Simulation summary

When the aqueous oxidation of the Ge-Sn bond of GeF3-SnH3 (a cluster model of GeSn) by peracetic acid (3 further explicit waters, etchant at 1 mol/L, multistep oxidation) is calculated with ωB97M-V/C-PCM//B3LYP-D4 (remark: this method missed its lab check; no saddle was found, so a constrained structure stands in for it), the G(TS1) − G(separated reactants) for Sn–O formation at 25 °C is 37.9 kJ/mol.
We ran r2SCAN-D4/SMD//B3LYP-D4 on the GeH2(OH)-GeH3 + F⁻ reaction in water (Ge-Ge cleavage, Ge cluster model) (extra explicit waters: 3, etchant: 1 M, mechanism: associative) (remark: this method missed its lab check; no saddle was found, so a constrained structure stands in for it) and found that its G(TS1) − G(separated reactants) for Ge–F formation at 25 °C is 101.1 kJ/mol.
We ran LC-ωPBE-D3(BJ)/SMD//B3LYP-D4 on Ge-Ge scission by OH⁻(aq) (Ge model cluster: Ge(GeH3)F2-GeH3) (extra explicit waters: 3, etchant: 1 M, mechanism: associative) (remark: this method missed its lab check; no saddle was found, so a constrained structure stands in for it; in ωB97M-V/SMD it lies below a neighboring minimum, so is no barrier from that side) and found that its G(TS1) − G(separated reactants) for Ge–O formation at 25 °C is 31.0 kJ/mol.
We ran ωB97M-V/C-PCM//B3LYP-D4 on Si-O scission by OH⁻(aq) in SiF3-OSi(CH3)3 (silylated oxide/low-k cluster model) (extra explicit waters: 3, etchant: 1 M, mechanism: associative) (remark: this method missed its lab check; no saddle was found, so a constrained structure stands in for it) and found that its G(TS1) − G(separated reactants) for Si–O bond formation with H transfer at 25 °C is 44.3 kJ/mol.
When Si–F bond scission by OH⁻(aq) in the Si(SiH3)3–F cluster representing a halogen-etched Si surface (extra explicit waters: 3, etchant: 1 M, mechanism: associative) is calculated with PBE0-D3(BJ)/SMD//B3LYP-D4 (remark: this method missed its lab check; in ωB97M-V/SMD it lies below a neighboring minimum, so is no barrier from that side), the G(TS1) − G(separated reactants) for Si–O bond formation with H transfer at 25 °C is 21.3 kJ/mol.
When Si–Ge bond cleavage in SiHF2-GeH3 (a cluster model of SiGe) by OH⁻ in aqueous solution (extra explicit waters: 3, etchant: 1 M, mechanism: associative) is calculated with r2SCAN-D4/SMD//B3LYP-D4 (remark: this method missed its lab check; no saddle was found, so a constrained structure stands in for it), the G(TS1) − G(separated reactants) for Si–O bond formation with H transfer at 25 °C is 36.0 kJ/mol.
We ran ωB97M-V/C-PCM//B3LYP-D4 on the aqueous cleavage of the Si-H bond of Si(SiH3)F2-H (a cluster model of silicon) by OH⁻ (3 further explicit waters, etchant at 1 mol/L, associative path) (remark: this method missed its lab check; no saddle was found, so a constrained structure stands in for it; in ωB97M-V/SMD it lies below a neighboring minimum, so is no barrier from that side) and found that its G(TS1) − G(separated reactants) for Si–O bond formation with H transfer at 25 °C is 39.2 kJ/mol.
We ran r2SCAN-D4/SMD//B3LYP-D4 on the wet-etch reaction in which aqueous OH⁻ breaks the Si-Si bond of silicon modeled as a SiF3-Si(SiH3)3 cluster (extra explicit waters: 3, etchant: 1 M, mechanism: associative) (remark: this method missed its lab check; no saddle was found, so a constrained structure stands in for it; in ωB97M-V/SMD it lies below a neighboring minimum, so is no barrier from that side) and found that its G(TS1) − G(separated reactants) for Si–O bond formation with H transfer at 25 °C is 33.1 kJ/mol.
When the cleavage of the silicon–bromine bond by aqueous F⁻ on a halogen-etched silicon surface modeled as a Si(SiH3)3–Br cluster (extra explicit waters: 3, etchant: 1 M, mechanism: associative) is calculated with ωB97M-V/C-PCM//B3LYP-D4 (remark: this method missed its lab check; no saddle was found, so a constrained structure stands in for it; in ωB97M-V/SMD it lies below a neighboring minimum, so is no barrier from that side), the G(TS1) − G(separated reactants) for Si–F formation at 25 °C is 41.7 kJ/mol.
When the aqueous cleavage of the Ga-O bond of [Ga(OH)3-OSi(OH)3]⁻ (a cluster model of a silicate of Ga) by HCl (3 further explicit waters, etchant at 1 mol/L, its parts already together, a path on which the metal first binds the new group) is calculated with ωB97M-V/C-PCM//B3LYP-D4 (remark: this method missed its lab check; the vibrations don't confirm a saddle; includes the metal's uptake of water; the metal may hold too few waters; forms with a further bridge, which can be much lower, were left out), the G(TS1) − G(separated reactants) for Ga–Cl formation at 25 °C is -33.6 kJ/mol.
When the wet-etch step in which aqueous Cl⁻ breaks the Ga-N bond of the GaN cluster model Ga(OH)2(H2O)-NHGa(OH)2(H2O) (1 M etchant, 3 more waters treated explicitly, bond from the metal to the incoming group forms first) is calculated with r2SCAN-D4/SMD//B3LYP-D4 (remark: this method missed its lab check; in ωB97M-V/SMD it lies below a neighboring minimum, so is no barrier from that side; includes the metal's uptake of water; the metal may hold too few waters; forms with a further bridge, which can be much lower, were left out), the G(TS1) − G(separated reactants) for Ga–Cl bond formation with H transfer at 25 °C is -11.0 kJ/mol.
We ran ωB97M-V/C-PCM//B3LYP-D4 on the aqueous-phase reaction of H2O with the hydrogen-terminated Si10 cage that cleaves the SiH2-Si bond at an edge site representing the (100) surface (direct mechanism in pure water, no adduct, 3 extra explicit H2O) (remark: this method missed its lab check; no saddle was found, so a constrained structure stands in for it) and found that its Gibbs energy of the first transition state relative to the separated reactants (Si-O forms, Si-Si breaks and 2 H transfers, 25 °C) is 133.6 kJ/mol.